Calculated properties

Task: estimate the DD-PBE0 on HSE06 geometries result for Cr incorporated on the Si sublattice in β-Si$_{3}$N$_{4}$ (#176) (charge -2, spin 2, about Cs symmetry, nucleus: N with 2 Si at 1.65 to 1.66 Å and 1 Cr at 1.94 Å, 1.94 Å from the atom with the most spin).
Answer: ¹⁴N isotropic hyperfine coupling constant -3.44 MHz, ¹⁴N anisotropic hyperfine constant b (A∥ = a + 2b) 0.15 MHz and N↑ − N↓ in the atom's Voronoi cell 0.041 electrons